DFT results

Q: What does LDA on r2SCAN+rVV10 geometries give for a substrate-free ZrO2 film 2 cation layers thick, cut parallel to the (010) plane of the antipolar Pbca crystal (Miller indices referred to a 10.1 × 5.3 × 5.1 Å cell, clean surface) (remark: not checked against measurements)?
A: The ΔE_bulk of the parent phase relative to the m-phase (P21/c) is 26.4 meV per cation.

Q: What does r2SCAN+rVV10 give for a t-Hf0.5Zr0.5O2 (001) slab in vacuum (P42/nmc, 6 cation layers) (cations ordered in alternating Hf and Zr planes, 3 H2O added to each face of the 26 Å² surface cell, Miller indices for a 3.6 × 3.6 × 5.2 Å cell) (remark: not checked against measurements)?
A: The ΔE_bulk of the parent phase relative to the m-phase (P21/c) is 94.5 meV per cation.

Q: What does HSE06 on r2SCAN+rVV10 geometries give for a t-HfO2 (110) slab in vacuum (P42/nmc, 6 cation layers) (indexing cell 3.6 Å × 3.6 Å × 5.2 Å, O-to-NH substitution density of 1 per 26 Å² per side) (remark: not checked against measurements)?
A: The ΔE_bulk of the parent phase relative to the m-phase (P21/c) is 154.7 meV per cation.